- (110)-oriented B3 AlAs surface, slab thickness = 18.1 Å: PBE+D3 electron affinity χ 4.41 eV; vs experiment: AlAs (F-43m): electron affinity 3.5 eV (approximate value)
- potassium palladium arsenide (K2PdAs2) (#63), (100) face, slab thickness = 13.2 Å: RPBE electron affinity χ 2.23 eV
- Hf3Se5S, sheet: PBE electron affinity χ 4.94 eV
- Lu2Si2O7 (C2/m), (110) surface, 10.6 Å film: PBE electron affinity χ 2.42 eV